Within HLE17, Ba₃CaHf₂O₈ (P3̄m1) is found to have a theoretical lowest direct bandgap of 5.092 eV. Co₃GePdSi₃ (R3) (under 10 GPa pressure) was studied in HSE06, where its theoretical bandgap energy equals 0.00 eV.